Simulation summary

Crystal & Space group & System & Theory & Remark & Result \\
\hline
bilayer of a-ZrO$_{2}$ on top of a-Al$_{2}$O$_{3}$ & - & Zr atom (bonded to 5 O at 2.01 to 2.12 Å; 3.6 Å from the defect's centre; 0.8 Å into the amorphous ZrO2 from the interface) at an O vacancy (charge +2; 4.1 Å into the amorphous ZrO2 from the interface) in a stack & PBEsol ΔSCF on HSE06 geometries & atoms' shifts narrowly missed their lab check; one small model of the interface; includes a wider rearrangement of the stack & ΔE$_{B}$(Zr 3d) relative to the same atom in the defect-free system 0.59 eV; initial-state Zr 3d binding energy shift relative to the same atom in the defect-free structure 0.67 eV; final-state relaxation contribution to the Zr 3d BE shift vs. the same atom with no defect -0.08 eV \\
monoclinic HfO$_{2}$ & P2$_{1}$/c & Zr–N complex ($\mathrm{Zr_{Hf}}$–$\mathrm{N_{i}}$), charge +3, atom: Zr with 6 O at 1.99 to 2.31 Å and 1 N at 2.36 Å, part of the defect & r²SCAN ΔSCF & such values missed their lab check, which had only other elements & Zr 3d BE shift referenced to the zirconium-on-hafnium defect with charge 0 0.24 eV; Zr 3d initial-state CLS vs. Zr_Hf (q = 0) 0.25 eV; final-state contribution to the Zr 3d core-level shift relative to Zr on the Hf site in charge state 0 -0.01 eV \\
baddeleyite (ZrO$_{2}$) & - & La–F complex ($\mathrm{La_{Zr}}$–$\mathrm{F_{i}}$), charge -2, atom: Zr with 7 O at 2.01 to 2.32 Å and 1 F at 2.25 Å, 2.3 Å from the defect & PBEsol ΔSCF on r²SCAN geometries & such values missed their lab check, which had only other elements & binding-energy shift of the Zr 3d photoemission peak from its position in the defect-free material -0.35 eV \\